pyrite-type PtSb2(100) [No. 205], Sb-terminated, with Pt beneath | DFT-r2SCAN | directionally averaged tensile surface stress: -1.4 N/m
Sr8Al7(100) [No. 198], Sr-terminated, with Sr and 2 Sr beneath | DFT-r2SCAN | directionally averaged tensile surface stress: 0.4 N/m
Zr2V3Ru(0001) [No. 194], terminated by a half-occupied layer of Ru, with Zr beneath | DFT-r2SCAN | directionally averaged tensile surface stress: 2.7 N/m
BaMo(PO4)2(110) [No. 2], O-terminated, with O beneath | r2SCAN+U | directionally averaged tensile surface stress: 1.7 N/m